Calculated properties

PdNiGeSi (Pmc2₁) by RPBE -> density of states within about 0.2 eV of the Fermi level 0.246 states/eV per atom
Si₃C (P3m1), neutral C-on-Si antisite (site 3 of 9), 36-atom cell, C-rich by LDA (remark: doubtful: it includes the strain energy of another functional's geometry) -> formation energy -0.1 eV